DFT results

PET-OMAD-S (machine-learned potential) predicts that VTaN2 (space group P321) has a G_Hill of 167.5 GPa, a VRH-averaged elastic modulus E of 422.6 GPa, a single-crystal elastic constant C11 of 484.9 GPa, a single-crystal elastic constant C12 of 227.9 GPa, a single-crystal elastic constant C13 of 151.1 GPa and a single-crystal elastic constant C33 of 634.0 GPa.
MACE-MPA-0 (machine-learned potential) predicts that AlCo8Nb3 (space group C2/m) has a G_Hill of 81.85 GPa, a VRH-averaged elastic modulus E of 218.5 GPa, a maximum zone-centre phonon frequency ω_max of the modelled cell of 402.8 cm^-1, a VRH Poisson's ratio of 0.335, a longitudinal sound velocity vl (polycrystalline) of 6.175 km s⁻¹ and a vt (polycrystal) of 3.078 km s⁻¹.